We ran r2SCAN+rVV10 with HSE06 band edges on Zr on Sc's site in Na3NdSc2Te6 (C2/m) and found that its unpaired-spin count for q = +1 is 0.00, its unpaired-spin count for q = 0 is 1 and its unpaired-spin count for q = -1 is 2.
When monoclinic SrTeO₃(101̄) (P2₁/c) (O-terminated, with O and O beneath) is calculated with DFT-r2SCAN, the shift of the outer O atoms toward the vacuum, relative to the slab midplane is -0.11 Å.
When N on O's site in hexagonal InGaO3 (P63/mmc) (site 2b at 0 0 0.25) is calculated with DFT-HSE06, the full width at half maximum of the emission band at 300 K for hole capture at charge -1 is 0.72 eV.
We ran DFT-r2SCAN on tetragonal LaRuBN(110) (P4/nmm) (terminated by half a plane of Ru, with LaBN beneath) and found that its shift of the outer Ru atoms toward the vacuum, relative to the slab midplane is -0.23 Å.